monoclinic GdMnTeO$_6$ (#15) was studied in r2SCAN+U, where its effective mass of electrons equals 3.30 m_0.